First-principles data

Crystal & Space group & Case & Functional & Remark & Result \\
\hline
Ca2AgZn3Sn4 & No. 115 & neutral tin vacancy (VSn) (site 1 of 3), 30-atom supercell, elemental reference states & DFT-HSE06 & doubtful: it includes the strain energy of another functional's geometry & formation energy E_f 0.4 eV \\
HfTaNbWSi2 & No. 8 & - & AM05 & - & density of states within about 0.4 eV of the Fermi energy 0.637 states/eV per atom \\
TiIn & No. 51 & (110) facet, 10.2 Å slab & PET-OMat-S (machine-learned potential) & - & surface energy γ 1.2 J/m2 \\
Lu4S5O3 & No. 8 & - & r2SCAN+D4 & doubtful: the cell and its end members may not have kept one structure & ΔE_mix vs. C2/m LuO2 and C2/m LuS2 90.48 meV atom⁻¹ \\
AuAgIn & No. 156 & neutral gold vacancy (VAu) (site 4 of 4), 48-atom supercell, elemental reference states & DFT (LDA) & doubtful: it includes the strain energy of another functional's geometry & formation energy E_f 0.9 eV \\
rhombohedral perovskite LaCuO3 & - & - & HLE17 & - & density of states within about 0.4 eV of the Fermi energy 0.277 states/eV per atom \\
InSnSe3 & No. 2 & - & optPBE-vdW & doubtful: it includes the strain energy of another functional's geometry & formation energy from the elements -0.4 eV atom⁻¹ \\
CaAgF3 & R3c & - & DFT-r2SCAN & - & volume 15 A^3/atom \\
Ga8P2As3Sb3 & No. 156 & - & TM & - & computed highest occupied to lowest unoccupied eigenvalue gap 0.000 eV \\
AlB2-type titanium diboride & No. 191 & - & TPSS & - & density of states within about 0.4 eV of the Fermi energy 0.142 states/eV per atom \\
Rb2KAg3C6 & C2/m & - & DFT-r2SCAN & - & bulk modulus K 30 GPa \\
Ca2AgGa6Sn & No. 21 & - & DFT-r2SCAN & - & density of states within about 0.4 eV of the Fermi energy 0.222 states/eV per atom \\
MgCdZnSe2S & No. 5 & - & DFT-PBEsol & - & harmonic average of the effective mass of holes over crystal directions 0.339 m_0; G_Hill 18.79 GPa; Young's modulus E in the Hill approximation 50.84 GPa; highest Γ-point phonon frequency of the simulation cell 339.5 cm⁻¹; ΔE_mix vs. Imm2 MgCdZnS3 and Imm2 MgCdZnSe3 7.004 meV atom⁻¹; ν (Hill average) 0.353 \\
CaAu3Zn3 & No. 176 & (0001) facet, 6.3 Å slab & HSE12 & - & E_vac − EF 3.5 eV \\
SrAuBi & No. 216 & - & DFT (LDA) & doubtful: it includes the strain energy of another functional's geometry & formation energy from the elements -0.7 eV atom⁻¹ \\
ordered In0.8Ga0.2As & No. 82 & (100) facet, 19.0 Å slab & r2SCAN+SOC & doubtful: it includes the strain energy of another functional's geometry & surface energy γ 0.9 J/m2 \\
Sc4Ru2PdGa & No. 166 & (11-20) facet, 9.1 Å slab & DFT-PBEsol & - & surface energy γ 1.6 J/m2 \\
NpFe4Al8 & No. 139 & silicon substituting for aluminum (SiAl) (14-fold site), x_Si = 6.25% & DFT-PBEsol & - & unit-cell parameter a 8.588 angstrom; lattice constant c 4.935 angstrom; avg. dopant–NN distance (14 neighbors) 2.816 angstrom; relative change in volume per atom -0.835 % \\
Nb5Ru6Pd & No. 71 & (001) facet, 6.4 Å slab & DFT-HSE06 & - & density of states within about 0.2 eV of the Fermi energy 0.629 states/eV per atom \\
L12 Fe3Ga & - & beryllium substituting for iron (BeFe), x_Be = 16.7% & DFT-PBEsol & - & density of states within about 0.4 eV of the Fermi energy 0.679 states/eV per atom; spin polarization ratio near the Fermi energy -43.94 %; net μ_spin per cell 10.12 Bohr magnetons; largest local magnetic moment (spin contribution) 2.108 Bohr magnetons \\
MgZr2 & - & (10-11) film, about 14 Å thick, with In for the outermost Mg & DFT-r2SCAN & - & E_vac − EF 3.8 eV \\
InGaSeTe & - & sheet & DFT-PBEsol & doubtful & EA 4.5 eV \\
Sc3Cu2 & No. 123 & (101) facet, 12.6 Å slab & DFT-r2SCAN & - & E_vac − EF 3.6 eV \\
Sc2Ni4GaGe3 & No. 115 & indium substituting for germanium (InGe) (4-fold site), substituted fraction x = 1/12 & DFT-PBEsol & - & energy of substitution 1.1 eV \\
In4AlPSb4 & No. 44 & (100) facet, 4.4 Å slab & DFT-PBEsol & - & EA 3.8 eV \\
La5TlSeS3 & No. 8 & - & PET-MAD-S 1.6 (machine-learned potential) & - & formation energy from the elements -2.0 eV atom⁻¹ \\
K2YSbS4 & No. 10 & neutral yttrium on the antimony site (YSb), 32-atom supercell, elemental reference states & DFT-PBEsol & - & formation energy E_f -4.8 eV \\
La3Rh2Pt7 & No. 12 & neutral platinum vacancy (VPt) (6-fold site), 36-atom simulation cell & DFT-PBEsol & - & density of states within about 0.4 eV of the Fermi energy 0.769 states/eV per atom \\
Heusler MnPd2Sn & - & (110) facet, 8.9 Å slab & PET-OMat-S (machine-learned potential) & - & surface energy γ 1.0 J/m2 \\
Ir3Rh & - & (111) film, film thickness ~9 Å & DFT-r2SCAN & doubtful & density of states within about 0.2 eV of the Fermi energy 1.095 states/eV per atom \\
HfMo2CrN4 & Pm & neutral N vacancy (site 4 of 8), 32-atom cell & DFT-PBEsol & - & density of states within about 0.4 eV of the Fermi energy 0.451 states/eV per atom; net μ_spin per cell 0.093 Bohr magnetons; largest local magnetic moment (spin contribution) 1.747 Bohr magnetons \\
Cu4SiGeTe6 & No. 8 & - & HSEsol & - & density of states within about 0.4 eV of the Fermi energy 0.082 states/eV per atom \\